First-principles data

Within HSE03, the (11-20) facet of IrCo₂Ni in P-6m2, #187 (5.2 Å thin film) (remark: doubtful: it includes the strain energy of another functional's geometry) is found to have an E_surf of 2.02 J m-2.
A (100) film of BaCoSi2 (about 10 Å thick (on the ordered crystal's own axes), with Ca for the outermost Ba) was studied in r2SCAN meta-GGA, where its electronic DOS in a window of about ±0.2 eV centered on the Fermi energy equals 0.668 states/eV per atom.